Simulation summary

gas-phase ion-pair formation e⁻ + La(tBu)Cl2 → La(tBu)Cl⁺ (rearranged) + Cl⁻ + e⁻ by PBE0-D3(BJ)//ωB97X-D3(BJ) (remark: not checked against measurements) => thermochemical threshold energy at 0 K 6.85 eV
MeSO3H adsorbed on bare Ru(0001), adsorbed as the whole molecule, 0.99 per square nanometre by vdW-DF2 (remark: at best metastable, as a reacted form is lower in r2SCAN+rVV10) => shortest bond from adsorbate O to surface Ru 2.52 Å
N dangling bond (backed by three Al) with O in place of the N near the interface of Al2O3 on Al0.25Ga0.75N(0001), interface 2 (Al2O3 on N-polar Al0.25Ga0.75N(000-1)), 1.3 Å into the Al0.25Ga0.75N by DFT (r2SCAN) (remark: one site in one model; shallow levels aren't counted) => stable charge with the Fermi level at the VBM of Al0.25Ga0.75N 1 e, stable charge with the Fermi level at the CBM of Al0.25Ga0.75N 0.00 e
zinc-blende AlP (space group F-43m), interstitial B by DFT (r2SCAN) => Bader charge of the B atom (defect charge +3) 0.35 e, Bader charge of the B atom (defect charge +2) 0.11 e, Bader charge of the B atom (defect charge +1) -1.22 e, Bader charge of the B atom (defect charge 0) -0.81 e
α-PbO2-type TiO2 supercell (8 formula units) containing 1 Ga_Ti and 1 Cl_O substitutional defects, fully optimized lattice, most stable atomic arrangement found by HSE06 on r²SCAN+rVV10 geometries (remark: the same calculation in r2SCAN+rVV10 missed its lab check; these methods wrongly put other TiO2 phases below rutile; the α-PbO2-type cell's phonons weren't tested) => energy relative to the rutile phase 32.0 meV per formula unit
underdense amorphous InGaZnO4 of density 5.24 g/cm³, In atom (neighbours O at 2.03, 2.09, 2.14, 2.19 and 2.34 Å; H at 2.29 Å; nearest metal Ga at 2.99 Å; 2.29 Å from the defect) at interstitial H (charge 0; as H on metal; nearest metals In at 2.3 Å, Ga at 3.1 Å, In at 3.1 Å, Zn at 3.2 Å and In at 3.2 Å) by LAK on r²SCAN geometries (remark: a learned potential made the glass; this form is never the stable one in HSE06) => net s spin on the atom (in its PAW sphere) -0.010 electrons, net p spin on the atom (in its PAW sphere) -0.001 electrons, net d spin on the atom (in its PAW sphere) 0.011 electrons
wurtzite Al0.75Sc0.25N with 16.7% Y on the cation sublattice, (0001) film, -1% biaxial strain, one Al28Sc12Y8N48 SQS by r²SCAN+rVV10 => mean Born effective charge of Al (perpendicular to c) 2.64 e, mean Born effective charge of Al (along c) 2.72 e, mean Born effective charge of Y (perpendicular to c) 3.24 e, mean Born effective charge of Y (along c) 3.36 e, mean Born effective charge of Sc (perpendicular to c) 3.02 e, mean Born effective charge of Sc (along c) 3.28 e
alpha-Si3N4, Mg_i by r²SCAN with HSE06 band edges (remark: a lower state may be missing; such peaks were too low in GaN) => emission peak if radiative (hole capture at charge 0) 2.39 eV
Si(OMe)4 adsorbed on α-cristobalite SiO2(101) with 4.9 single silanols per nm², adsorbed as the whole molecule, 0.61 per square nanometre by r²SCAN+rVV10 => net Bader charge on the adsorbate 0.05 e, vacuum level shift on adsorption -0.79 eV
monolayer WSe2 capped with amorphous HfO2, W atom (bonded to 5 Se at 2.47 to 2.55 Å; 2.6 Å from the defect's centre; 3.0 Å into the monolayer WSe2 from the interface) at a Se vacancy (charge -2; 1.6 Å into the monolayer WSe2 from the interface) in a stack by HSE06 ΔSCF on HSE06+D3(BJ) geometries (remark: atoms' shifts narrowly missed their lab check; one small model of the interface) => core-level W 4f binding-energy shift (relative to the same atom without the defect) -1.40 eV
a-TiO2 slab with 4.1 surface OH per nm², reaction O-[C5H13O2Si]* + MoO2Cl2 → O-MoOCl2(O[C5H13O2Si])* at a full inhibitor layer of trimethoxy(propyl)silane (bound by Si(nPr)(OMe)3 + H* → SiC5H13O2* + CH4O; 2.0 per nm²), A = 1.46 nm², P = 10 Pa by transition-state theory on ωB97M-V//r²SCAN+rVV10 (remark: not checked against measurements; an unconfirmed saddle; one patch of a glass that a learned potential made; the product can fall back, so it assumes a further step that takes 1 s; with estimated vibrations) => log10 of the net rate per site in s⁻¹, ignoring competing reactions (250 °C) -9.5, log10 of the net rate per site in s⁻¹, ignoring competing reactions (400 °C) -10.4, log10 of the net rate per site in s⁻¹, ignoring competing reactions (550 °C) -11.1
pristine α-Al2O3(0001), ordered monolayer of the sulfonic acid C8H18O3S (R-SO3H → RSO3* + H*, R = octyl, H* on a surface anion) by rev-vdW-DF2 (remark: this kind of calculation missed its lab check) => packing density with the lowest energy per molecule (out of 2.56, 3.41 and 5.11) 3.41 molecules/nm²
polar orthorhombic HfO2 (space group Pca21), Ag_Hf by hybrid DFT (HSE06) => emission width at 300 K (electron capture at charge -2) 0.69 eV
diamond cubic Si (space group Fd-3m), C_Si-Pt_Si associate, charge state 0, C_3v symmetry by DFT (r2SCAN) => mean distance from C to 3 Si neighbours (for the defect's C, 64-site cell, one k-point) 1.972 Å, net spin moment 0 μB
hydrogen interstitial (H_i) in a-In-Ga-Zn-O with In:Ga:Zn = 1:3:2, 168-atom model no. 6 by r²SCAN + transition-state theory (remark: a learned potential made the glass; the activation energy is too high, to judge by measurements) => log10 of the defect's diffusivity in cm²/s (at 100 °C, Fermi level at the conduction band minimum, with trapping at charge -1) -16.2, log10 of the defect's diffusivity in cm²/s (at 200 °C, Fermi level at the conduction band minimum, with trapping at charge -1) -12.9, log10 of the defect's diffusivity in cm²/s (at 300 °C, Fermi level at the conduction band minimum, with trapping at charge -1) -10.7, log10 of the defect's diffusivity in cm²/s (at 400 °C, Fermi level at the conduction band minimum, with trapping at charge -1) -9.2
the product complex of the gas-phase ligand exchange VOCl3 + Al(CH3)3 → VO(CH3)Cl2 + Al(CH3)2Cl, singlet by ωB97X-D3(BJ) => Al-Cl distance (bond that the reaction forms) 2.17 Å, Al-Cl Mayer bond order (bond that the reaction forms) 0.98
nucleophilic cleavage by F⁻ of the Si–N bond in the Si(NH2)2F-NHSiH3 cluster model of Si3N4 in aqueous media, with 4 extra explicit water molecules and 1 M etchant, via an associative route by ωB97M-V/SMD//B3LYP-D4 (remark: this method missed its lab check) => electronic energy of the reactant complex relative to the separated reactants -46.4 kJ/mol, electronic energy of the first transition state relative to the separated reactants (Si-O forms and H transfer) -10.6 kJ/mol, electronic energy of the first intermediate relative to the separated reactants (adduct) -25.2 kJ/mol, electronic energy of the second transition state relative to the separated reactants (2 H transfers) -3.8 kJ/mol, electronic energy of the second intermediate relative to the separated reactants (adduct) -97.2 kJ/mol, electronic energy of the third transition state relative to the separated reactants (Si-F forms) -29.7 kJ/mol
SiH2I2(ads) on Si0.5Ge0.5(100)-(2×1)-H, with two H per dimer, one on each atom, adsorbed as the whole molecule, 0.82 per square nanometre by RPBE-D3//r²SCAN+rVV10 (remark: not checked against measurements; one random arrangement of the alloy) => adsorption energy (negative if bound) -0.40 eV
Cr + Pt system (two neutral atoms in free space), lowest electronic state found, relative to the separated-atom limit by scalar-relativistic MP2 (remark: not checked against measurements; lacks spin-orbit coupling, which matters here) => interaction energy (1 Å apart) 141.7 eV, interaction energy (1.1 Å apart) 84.87 eV, interaction energy (1.2 Å apart) 50.27 eV, interaction energy (1.3 Å apart) 29.04 eV, interaction energy (1.6 Å apart) 4.240 eV
amorphous Ga-Zn-O with Ga:Zn = 1:1, Ga atom (bonded to 4 O; 3.88 Å from the defect) at an O vacancy (charge +2; the missing O was bonded to 2 Ga and 1 Zn; nearest metals Zn at 2.7 Å, Ga at 2.7 Å, Ga at 3.1 Å, Zn at 3.7 Å and Ga at 3.8 Å) by LAK on r²SCAN geometries (remark: such values missed their lab check; a learned potential made the glass; the sign means little, as η is near 1) => quadrupole coupling C_Q of ⁷¹Ga -21.6 MHz
the reaction PhEt* → cyclo[C(CHCH3)CHCHCHCHCH]* + H* on Mo(321), PhEt: ethylbenzene by harmonic transition-state theory on rev-vdW-DF2 (remark: this method missed its lab check on barriers) => log10 of the forward rate constant in s⁻¹ (200 °C) 11.9, log10 of the forward rate constant in s⁻¹ (300 °C) 12.1, log10 of the forward rate constant in s⁻¹ (400 °C) 12.3, log10 of the backward rate constant in s⁻¹ (300 °C, per site at unit coverages) 3.0, log10 of the reaction probability per collision from the gas (300 °C) 0.0
m-Hf0.5Zr0.5O2 (-111) slab in vacuum (P21/c, 6 cation layers), Hf and Zr in alternate planes, bare, doped with 2 N for O and 1 O vacancy per 44 Å² cell, dopants in the middle layers by PBEsol on r²SCAN+rVV10 geometries (remark: not checked against measurements) => solution energy (taking up NH3 and giving off H2O) 2.943 eV per N, magnitude of the change on doping in the vacuum-level step 0.25 eV
NaSn5 (space group P-421m), cell and coordinates from the r²SCAN meta-GGA by HSE06 + Boltzmann transport with a constant mean free path (remark: the same calculation in r2SCAN missed its lab check; so anisotropic that a polycrystal's value can lie far from the mean) => apparent carrier density from the size of the mean Hall coefficient at 295 K 0.281 ×10²² cm⁻³, Hall mobility at 295 K per nm of mean free path 7.24 cm²/(V s)
surface reaction Rh(acac)(CO)2(ads) → Rh(CO)2(ads) + acac(ads) on Rh(111), acac: acetylacetonate by harmonic transition-state theory on RPBE//rev-vdW-DF2 (remark: the barrier may be too low, as DFT didn't follow the whole path; DFT didn't follow the whole path) => log10 of the forward rate constant in s⁻¹ (200 °C) 4.0, log10 of the forward rate constant in s⁻¹ (300 °C) 5.6, log10 of the forward rate constant in s⁻¹ (400 °C) 6.8, log10 of the backward rate constant in s⁻¹ (300 °C, per site at unit coverages) 9.7, log10 of the reaction probability per collision from the gas (300 °C) -8.0